Simulation summary

unsupported (111) nanosheet comprising 5 cationic layers of orthorhombic Pca21-HfO2, polar axis along c, 3 NH3 adsorbed on each surface per 45 Å² cell by r2SCAN+rVV10 (remark: not checked against measurements) → ⟨q_Bader⟩ of cations in cation layer 1 (numbered from the surface that P points to) 2.63 e, ⟨q_Bader⟩ of cations in cation layer 2 (numbered from the surface that P points to) 2.66 e, ⟨q_Bader⟩ of cations in cation layer 3 (numbered from the surface that P points to) 2.66 e, ⟨q_Bader⟩ of cations in cation layer 4 (numbered from the surface that P points to) 2.66 e, ⟨q_Bader⟩ of cations in cation layer 5 (numbered from the surface that P points to) 2.64 e